| Crystal | Case | Functional | Remark | Core-level Hf 4f7/2 binding energy (from the vacuum level of the adsorbate-free surface, calibrated to one measured line) [eV] |
|---|---|---|---|---|
| hydroxylated monoclinic HfO2(001), with 7.6 bridging OH per nm² | surface Hf atom (bonded to 6 O, and to O of the adsorbate; 1.0 Å below the adsorbate-free surface's top heavy atom) beside intact adsorbed hexafluoroacetylacetone (enol), coverage 0.95 per nm² | r2SCAN ΔSCF on r2SCAN+rVV10 geometries | its lab check passed, but had no case like this; its calibration, in a metal, may not carry over; at best metastable, as a reacted form is lower; less sure for a transition metal in a compound | 21.38 |